Calculated properties

r²SCAN+rVV10 predicts that a freestanding (001)-oriented ZrO2 thin film 6 cation layers thick, cut from the ferroelectric orthorhombic Pca2_1 phase (c-polar, 1×2 cell, 2 OH⁻ on the +P face and 2 H⁺ on the −P face, 1 La-for-Zr and 1 H interstitial per 53 Å² cell, dopants in the surface cation layer at the −P end) (remark: not checked against measurements) has a layer-resolved mean bond-vector change on doping, cation layer 1 from the positive polar surface of 0.01 Å, a layer-resolved mean bond-vector change on doping, cation layer 2 from the positive polar surface of 0.01 Å, a layer-resolved mean bond-vector change on doping, cation layer 3 from the positive polar surface of 0.02 Å, a layer-resolved mean bond-vector change on doping, cation layer 4 from the positive polar surface of 0.05 Å, a layer-resolved mean bond-vector change on doping, cation layer 5 from the positive polar surface of 0.18 Å and a layer-resolved mean bond-vector change on doping, cation layer 6 from the positive polar surface of 0.31 Å.